## amorphous InGaZnO4 (cooled at 3 K/ps), In atom (bonded to 6 O at 2.04 to 2.40 Å), defect-free, quenched sample 1
LAK on r²SCAN geometries results
remark: such values missed their lab check, which had only other elements; a learned potential made the glass; the sign means little, as η is near 1
C_Q(¹¹⁵In): 212 MHz

## wurtzite ZnO (space group P63mc), Al on Zn's site next to N on O's site, charge 0, Cs symmetry, atom: the defect's N, with 1 Al and 3 Zn as neighbours
r²SCAN results
Einstein frequency along the stiffest axis (all other atoms fixed): 711 cm⁻¹
single-atom vibrational frequency along the axis of intermediate stiffness with all other atoms frozen: 568 cm⁻¹
lowest vibrational wavenumber from the single-atom partial Hessian (all other atoms frozen): 554 cm⁻¹

## monoclinic Ga2O3, complex formed by a missing oxygen atom and an interstitial hydrogen atom, O sublattice position coordinated by 3 Ga atoms, mean separation 1.91 Å, total spin magnetization 1 μB (charge state +2), 0 μB (charge state +1), metastable state of the +1 defect
HISS results
remark: one charge is never the lowest (negative U); the pair isn't bound at some charges; such values missed their lab check
structural relaxation energy of the q = +2 state from the atomic positions of the q = +1 state: 1.46 eV
Huang–Rhys S of the final charge state +2 after a vertical transition at the geometry of charge state +1: 48
effective mode energy in charge state +2, one-dimensional +2/+1 configuration coordinate: 26 meV
structural relaxation energy of the q = +1 state from the atomic positions of the q = +2 state: 1.37 eV
Huang–Rhys S of the final charge state +1 after a vertical transition at the geometry of charge state +2: 45
effective mode energy in charge state +1, one-dimensional +2/+1 configuration coordinate: 26 meV

## gas-phase dissociation Mo(cod)(CO) → Mo(CO) + cod, cod: 1,5-cyclooctadiene
PBE0-D3(BJ)//ωB97X-D3(BJ) results
remark: not checked against measurements
bond dissociation energy D_0: 2.79 eV

## SiCl adsorbed on Rh(111)
rev-vdW-DF2 results
q_Bader(ads): 0.78 e
work function shift on adsorption at 1 adsorbate per 1.01 nm²: 0.01 eV
highest adsorbate normal-mode frequency (harmonic approximation): 601 cm⁻¹

## amorphous SiO2 surface bearing 4.1 OH groups per nm², reaction O-H* + Hf(MeCp)2Me(OMe) → O-Hf(MeCp)2(OMe)* + CH4 (Hf(MeCp)2Me(OMe) = methoxo(methyl)bis(methylcyclopentadienyl)hafnium), 10 Pa gas pressure, 1.45 nm² cell
transition-state theory on r²SCAN+rVV10 results
remark: this method missed its lab check on sticking probabilities; a lower path may exist; one patch of a glass that a learned potential made; the reference surface relaxed to a lower form; the slab has a lower form; with estimated vibrations
Arrhenius activation energy of the surface reaction starting from the adsorbed state at 250 °C: 0.74 eV
log10(ν / s⁻¹) of the reaction out of the adsorbed state at 250 °C: 12.4
log10 of the rate constant from the adsorbed state in s⁻¹ at 250 °C: 5.2
log kb (base 10, backward reaction, s⁻¹) at 250 °C: -6.2
log10 of the reactive sticking probability at 250 °C: -0.8

## the aqueous cleavage of the B-N bond of B(OH)2-NHBH2 (a cluster model of boron nitride) by OH⁻, 3 further explicit waters, etchant at 1 mol/L, associative path
ωB97M-V/SMD//B3LYP-D4 results
remark: this method missed its lab check
electronic energy of the reactant complex relative to the isolated reactants: -58.0 kJ mol⁻¹
ΔEel(separated reactants → TS1, B–O formation + H transfer): -14.0 kJ mol⁻¹
Eel(adduct intermediate) − Eel(separated reactants): -76.4 kJ mol⁻¹
electronic energy of the second transition state (B–N bond breaking with hydrogen transfer) with respect to the isolated reactants: 17.7 kJ mol⁻¹
ΔE_elec of the product complex vs. separated reactants: -93.1 kJ mol⁻¹

## Y-doped wurtzite GaN with Y on 33.3% of cation sites, (0001) film, εxx = εyy = 0%, single SQS cell (Ga32Y16N48)
DFT-LDA results
remark: the same calculation in HSE06 missed its lab check
calculated energy gap (counting any defect levels): 2.00 eV

## ScAu (space group Pm-3m), r2SCAN structure
r²SCAN + Boltzmann transport with a constant mean free path results
remark: not checked against measurements; the lattice has imaginary phonons at 295 K in one or more functionals
transverse ordinary magnetoresistance Δρ/ρ0 (three-axis mean, B × mean free path = 100 T·nm): 0.74 %
transverse ordinary magnetoresistance Δρ/ρ0 (three-axis mean, B × mean free path = 1000 T·nm): 18 %
ordinary (orbital) longitudinal magnetoresistance averaged over three axes at a field–mean-free-path product of 100 T nm: 0.18 %
ordinary (orbital) longitudinal magnetoresistance averaged over three axes at a field–mean-free-path product of 1000 T nm: 4.2 %

## 2H-WSe2, interstitial fluorine atom, under the most favourable growth conditions for the dopant, Δμ_F = -3.09 eV relative to the elemental phase
r²SCAN+rVV10 with HSE06 band edges results
remark: a lower state may be missing; not checked against measurements
defect formation energy at the valence band maximum (q = +1): 2.83 eV
defect formation energy at the valence band maximum (q = -1): 2.42 eV
defect formation energy E^f for a mid-gap Fermi level: 1.66 eV

## clean RuAl(110), surface Ru atom (bonded to 6 Al and 4 Ru, and to O of the adsorbate; level with the adsorbate-free surface's top heavy atom) beside intact adsorbed EtCOOH, adsorbed at a surface density of 1.00 × 10¹⁴ per cm²
PBEsol ΔSCF on r²SCAN+rVV10 geometries results
remark: its lab check passed, but had no case like this; its calibration, in a metal, may not carry over
Ru 3d5/2 BE (vs. EF, one-point calibration to experiment): 278.70 eV

## adsorbed CF on Cu(111)
RPBE//rev-vdW-DF2 results
remark: the same calculation in rev-vdW-DF2 missed its lab check
formation energy w.r.t. CH4(g) + HF(g) + H2(g): 3.53 eV

## alpha-GaN, complex formed by a substitutional magnesium impurity at the gallium site and a missing nitrogen atom, charge +1, spin 1/2, about Cs symmetry, nucleus: Ga with 4 N at 1.93 to 1.98 Å, 3.06 Å from the atom with the most spin, mean of 2 alike, the higher in isotropic coupling's size of 2 such
HSE results
remark: this charge is never the stable one; rough, as it's sensitive to the k-mesh; the isotropic part lacks core polarization
principal value of A(⁶⁹Ga) closest to zero: 23.0 MHz
⁶⁹Ga A-tensor eigenvalue of intermediate magnitude: 23.3 MHz
⁶⁹Ga principal hyperfine coupling constant (largest in magnitude): 28.1 MHz

## isolated Ir adatom at an Bi-alloyed B-type step edge on Ir(111) (Bi in alternate edge sites)
r²SCAN+rVV10 results
remark: this method missed its lab check on metal adatoms; the added element's arrangement is assumed; one such structure, met by chance
adsorption energy of the atom from vacuum, after it has incorporated into or reconstructed the surface: -8.090 eV

## Mg/O co-substituted wurtzite Al0.67Sc0.33N (8.33% of cation sites Mg, 8.33% of anion sites O), no applied stress, one SQS realization with cell contents Al28Sc16Mg4N44O4, uniformly poled (one domain)
HSE results
remark: not checked against measurements
stiffness coefficient C11: 296 GPa
stiffness coefficient C12: 149 GPa
stiffness coefficient C13: 131 GPa
stiffness coefficient C33: 177 GPa
stiffness coefficient C44: 105 GPa

## the reaction CH3CCH2* → CH2CCH2* + H* on Ni-terminated δ-Ni2Si(100) (axes b < a < c)
RPBE//rev-vdW-DF2 results
energy barrier for the surface reaction from the adsorbed initial state: 0.98 eV

## gas-phase reaction La(OiPr)3 + NH3 → La(NH2)(OiPr)2 + iPrOH
r²SCAN-D4//PBE0-D3(BJ) results
remark: not checked against measurements; the saddle lies below the separated products; the reactants first form a complex; the barrier from the reactants' complex may be much higher
Δ‡H (one step, 298 K, from separated reactants): -5.3 kJ mol⁻¹

## amorphous oxide with a metal composition of In:Ga:Zn = 1:3:2, O atom (bonded to 1 Ga and 2 Zn; 3.18 Å from the defect) at an O vacancy holding one H (charge -1; as H on metal; the missing O was bonded to 3 Ga; nearest metals Ga at 1.4 Å, In at 2.1 Å, Zn at 2.4 Å, Ga at 3.3 Å and Ga at 3.4 Å)
HSE06 on r²SCAN geometries results
remark: such values missed their lab check; a learned potential made the glass; metals trap two of the electrons, and in HSE06 such forms are almost never as stable as charge +1
C_Q (e²qQ/h) of ¹⁷O: 5.93 MHz

## B27-TiB
r²SCAN + Boltzmann transport results
remark: this method missed its lab check
electron-phonon resistivity at 673 K along [100]: 69.2 μΩ-cm
electrical resistivity due to phonon scattering at 673 K, current along b: 26.6 μΩ-cm
phonon-limited electrical resistivity along c at 673 K: 59.8 μΩ-cm
ρph,avg at 673 K (average over directions): 43.6 μΩ-cm

## SiHBr2_ads → SiBr2_ads + H_ads on silicon-terminated TiSi2(111) with the C54 structure
rev-vdW-DF2 results
remark: not checked against measurements
reaction energy relative to isolated adsorbed species, without coadsorbate interactions: -0.11 eV

## amorphous Si3N4, surface groups: 4.3 NH2/nm² + 4.3 NH/nm², reaction N-H* + Ru(dmpd)2 → N-Ru(dmpd)* + Hdmpd (Ru(dmpd)2 = bis(2,4-dimethylpentadienyl)ruthenium) at a full inhibitor layer of acetylacetone (enol) (bound by Hacac + NH2* → C5H7O2* + NH3; 3.4 per nm²), less one molecule per cell,, 10 Pa gas pressure, 1.16 nm² cell
transition-state theory on ωB97M-V//r²SCAN+rVV10 results
remark: not checked against measurements; a higher saddle may lie on the way; its edge-sharing tetrahedra may be unusually reactive; one patch of a glass that a learned potential made; the slab has a lower form; with estimated vibrations
Arrhenius activation energy of the surface reaction starting from the adsorbed state at 250 °C: 2.72 eV
log10 of the rate constant from the adsorbed state in s⁻¹ at 250 °C: -13.3
log kb (base 10, backward reaction, s⁻¹) at 250 °C: 12.5
log10 of the reactive sticking probability at 250 °C: -24.0

## ligand exchange [Ti(OH)4(H2O)2] + C6H6O → [Ti(C6H5O)(OH)3(H2O)] + 2 H2O in water, ligand, in any protonation state: phenolate
PBE0-D3(BJ)/SMD//B3LYP-D4 with 12 explicit outer waters results
remark: not checked against measurements, and ωB97M-V/SMD's mean absolute error on binding constants is 1.8 log units
log K at 25 °C: 4.4

## β-phase Ga2O3 (C2/m) at a doping level of 3.2×10²¹ cm⁻³ (Ge substituting for 8.33% of the Ga atoms), periodic neutral impurity centers of C1h symmetry, 4 O in the first coordination shell, pristine r2SCAN lattice vectors, non-SOC calculation
HSE06 on r²SCAN geometries results
remark: not checked against measurements
calculated undoped host band gap: 4.151 eV

## reaction 2 NH* → NH2* + N* on Mo/N-terminated β-Mo2N(001)
r²SCAN+rVV10//rev-vdW-DF2 results
remark: not checked against measurements
reaction energy relative to isolated adsorbed species, without coadsorbate interactions: 0.10 eV

## unsupported (010) nanosheet comprising 5 cationic layers of orthorhombic Pbcn-Hf0.5Zr0.5O2, indices based on a 4.9 × 5.7 × 5.2 Å unit cell, layered Hf/Zr ordering, bare surfaces
HSE06 on r²SCAN+rVV10 geometries results
remark: this method missed its lab check; the k-mesh can miss a band edge
ionization energy (IE) from the bulk VBM to the higher of the two faces' vacuum levels: 8.71 eV
ionization energy from the bulk VBM at the surface with the lower vacuum level: 8.48 eV

## two-atom system of uncharged Cu and Re in free space, spin treatment: unrestricted, state: lowest found
scalar-relativistic r²SCAN results
mean-square total spin ⟨S²⟩ at a distance of 0.35 Å: 0.00
mean-square total spin ⟨S²⟩ at a distance of 0.4 Å: 0.00
mean-square total spin ⟨S²⟩ at a distance of 0.45 Å: 0.00
mean-square total spin ⟨S²⟩ at a distance of 0.5 Å: 0.00
mean-square total spin ⟨S²⟩ at a distance of 0.6 Å: 2.49
mean-square total spin ⟨S²⟩ at a distance of 0.7 Å: 2.04

## interstitial C at the asymmetric 64° grain boundary (8 -9 1 12)/(3 2 -5 -18) in hcp Ru, site ranked 66 of 106 from the most stable by a learned potential, 0.8 solute atoms per nm²
GGA-PBEsol results
remark: not checked against measurements
solute energy relative to that at its most favourable site in bulk Ru (negative values indicate a segregation tendency): -0.54 eV

## hexagonal wurtzite AlN containing lanthanum on 25% of cation sites, arranged as whole columns along [0001], variable-cell relaxation to zero stress, Al36La12N48 supercell
HSE results
piezoelectrically stiffened longitudinal sound velocity along the c axis: 8.40 km/s

## clean Co(0001), surface Co atom (bonded to 9 Co, and to Cl of the adsorbate; 0.1 Å above the adsorbate-free surface's top heavy atom; one of 6 alike) beside reacted AlCl3 (split into AlCl (on Co) and 2 × Cl (on Co)), adsorbed at a surface density of 1.19 × 10¹⁴ per cm²
PBEsol ΔSCF on r²SCAN+rVV10 geometries results
remark: its lab check passed, but had no case like this; its calibration, in a metal, may not carry over; other products may be lower; about the mean of a spin-split line
Co 2p3/2 BE (vs. EF, one-point calibration to experiment): 778.17 eV

## Si(100)-(2×1), with one F on each dimer atom, band of the Si-F stretch of F bonded to Si (8 modes per cell), 1.2 nm² cell
GGA-PBEsol results
remark: not checked against measurements; rough, from few k-points
IIR per cell (in-plane, x + y): 97 km/mol

## vapor-phase ligand metathesis of InF3 with Si2H6 giving InHF2 and SiH3SiH2F
CCSD(T)//ωB97X-D3(BJ) results
remark: not checked against measurements
reaction enthalpy ΔHr (298 K): -98.7 kJ mol⁻¹

## tetragonal PbTiO3 (space group P4mm), F on O's site, on the 1b site with 1 Ti neighbours at a mean 1.76 Å
HSE results
remark: the host's gap is unsure; this method missed its lab check
(+/0) level relative to the valence band maximum: 2.34 eV
(+/0) level's depth below the conduction band minimum: 0.80 eV